| formula | symmetry | case | theory | average DOS within approximately ±0.4 eV of the Fermi level [states/eV per atom] |
|---|---|---|---|---|
| Ta<sub>3</sub>NbP<sub>4</sub> | Imm2 | neutral Nb vacancy (VNb), supercell of 32 atoms | r2SCAN | 0.330 |
| Sc<sub>10</sub>Sb<sub>3</sub>Te<sub>3</sub> | P-62m | I at the Te position (ITe), 1 out of 6 | OFR2 | 0.788 |
| Nb3Au | Pm-3n | Ca substituting for Au, 1 in 8 | PBEsol | 1.143 |
| ScHfPt<sub>4</sub>Si<sub>2</sub> | Amm2 | neutral antisite Si on the Pt sublattice (SiPt) (site 1 of 2), supercell of 32 atoms | PBEsol | 0.371 |